formula; space group; case; theory; result
cubic Cs3 F1 Te1; Pm3̄m, #221; -; r2SCAN+rVV10; formation energy -2.0 eV per atom
monoclinic Pd2 Th5; C2/c, #15; -; r2SCAN; bulk modulus 70 GPa
B2 RhGa; Pm3̄m, #221; (110) surface, slab: large; RPBE; "adsorption energy of H by RPBE -0.17 eV; adsorption energy of S by RPBE -0.869 eV; adsorption energy of H less that of S by RPBE 0.70 eV"
Y3InO6; R-3; -; r2SCAN+rVV10; "shear modulus 61 GPa; Young's modulus 162 GPa"
tetragonal Cu2 Hf1; I4/mmm, #139; (110) surface; RPBE; adsorption energy of H by RPBE -0.302 eV
orthorhombic Hf1 N2 Ti2; Immm, #71; (011) surface; r2SCAN+rVV10; surface energy 2.6 J/m²
cubic In1 O1 Sr3; Pm3̄m, #221; (110) surface; r2SCAN; surface energy 0.7 J/m²
tetragonal Hf1 Pd5 Si1; P4/mmm, #123; -; r2SCAN; formation energy -0.8 eV per atom
rhombohedral O6 Rh1 Sc3; R3̄, #148; (213̄4) surface; r2SCAN; surface energy 1.5 J/m²
rhombohedral Al2 Co1 Fe4; R3m, #160; (112̄0) surface; r2SCAN; surface energy 2.2 J/m²
tetragonal Ag1 In2 P1 Se2; I4̄m2, #119; -; r2SCAN+rVV10; "density 5.42 g/cm³; energy above competing phases 16 meV/atom; cohesive energy 3.34 eV/atom"
NpGa4; Imma; -; r2SCAN; net magnetic moment 0.0 μB per atom